Calculated properties

| crystal | system | functional | remark | result |
|---|---|---|---|---|
| a parallel bilayer of GaS in AbbA BccB stacking | at +4% biaxial strain, sites lettered from the bottom, anions in capitals | HSE06 on r2SCAN+rVV10 geometries | not checked against measurements | valence band maximum relative to the vacuum above (at 0.14 of the way from Γ to K) -6.291 eV; share of the valence band maximum on layer 1 from the bottom 51 %; share of the valence band maximum on layer 2 from the bottom 49 %; conduction band minimum relative to the vacuum above (at Γ) -4.051 eV; share of the conduction band minimum on layer 1 from the bottom 47 %; share of the conduction band minimum on layer 2 from the bottom 53 % |
| bilayer of PtSSe (S-Pt-Se from the bottom) in AbC BaC stacking | stacking listed bottom to top, anions in uppercase | optB86b-vdW | not checked against measurements | valence band maximum relative to the vacuum above -5.060 eV; conduction band minimum relative to the vacuum above -4.328 eV |
| stack of two WSSe monolayers with opposing dipoles (Se-W-S/S-W-Se) in the AbA BcB arrangement | with -4% biaxial strain applied, stacking notation starts at the bottom, capitals mark anions | rev-vdW-DF2 with spin-orbit coupling | not checked against measurements | valence band maximum relative to the vacuum above (at K) -4.940 eV; share of the valence band maximum on layer 1 from the bottom 0.00 %; share of the valence band maximum on layer 2 from the bottom 100 %; conduction band minimum relative to the vacuum above (at 0.53 of the way from Γ to K) -3.869 eV; share of the conduction band minimum on layer 1 from the bottom 60 %; share of the conduction band minimum on layer 2 from the bottom 40 % |
| SnS-type Janus monolayer Si₂STe having Si–S atoms on the top face and Si–Te atoms on the bottom face | optimized after seeding polar displacements | LDA | not checked against measurements; another form is lower than the polar one | valence band maximum relative to the vacuum above -4.236 eV; conduction band minimum relative to the vacuum above -3.860 eV |
| a bilayer of PtSSe (S-Pt-Se from the bottom) on PtS2 in AbC BaC stacking | sites lettered from the bottom, anions in capitals, strained to a common lattice | HSE06 on r2SCAN+rVV10 geometries | not checked against measurements | valence band maximum relative to the vacuum above (at 0.23 of the way from Γ to K) -5.642 eV; share of the valence band maximum on layer 1 from the bottom 39 %; share of the valence band maximum on layer 2 from the bottom 61 %; conduction band minimum relative to the vacuum above (at 0.50 of the way from Γ to M) -3.984 eV; share of the conduction band minimum on layer 1 from the bottom 45 %; share of the conduction band minimum on layer 2 from the bottom 55 % |
| 6-layer WS₂ in AbA BcB AbA CaC BcB CaC stacking | stacking listed bottom to top, anions in uppercase | rev-vdW-DF2 | not checked against measurements | valence band maximum relative to the vacuum above -5.285 eV; conduction band minimum relative to the vacuum above -4.278 eV |
| 4 layers of GaSe stacked AbbA BccB CbbC BccB (anion sites in capitals) | stacking listed bottom to top, anions in uppercase | optB86b-vdW | not checked against measurements | valence band maximum relative to the vacuum above -5.416 eV; conduction band minimum relative to the vacuum above -4.290 eV |
| bilayer of WSiGeN4 (N-Si-N-W-N-Ge-N from the bottom) on MoSi2N4 in AbBcBbA CbBaBbC stacking | registry given bottom first, anions in caps, strained to a shared lattice constant a | optB86b-vdW | not checked against measurements | valence band maximum relative to the vacuum above -5.802 eV; conduction band minimum relative to the vacuum above -4.449 eV |
| Te-Ga-Ga-Se-Se-Ga-Ga-Te (bottom to top) Ga₂SeTe bilayer of GaSe-type layers in AbbA CbbC stacking | stacking listed bottom to top, anions in uppercase | optB86b-vdW | not checked against measurements | valence band maximum relative to the vacuum above -5.092 eV; conduction band minimum relative to the vacuum above -4.165 eV |